With RPBE//rev-vdW-DF2, we obtain for the elementary step *BH → *B + *H on Ru(10$\bar{1}$5) an activation energy (E$_a$) relative to the adsorbed reactant state of 0.18 eV.
Calculations on the reaction HCOOH* → COOH* + H* on Mo(110) precovered with 2.3 (Cp) per nm² (1.75 nm² cell) with r2SCAN+rVV10//rev-vdW-DF2 (remark: the same calculation in rev-vdW-DF2 missed its lab check on clean surfaces' barriers) yield an activation energy (E$_a$) relative to the adsorbed reactant state of 0.32 eV and a reverse activation barrier from the separately adsorbed products of 0.96 eV.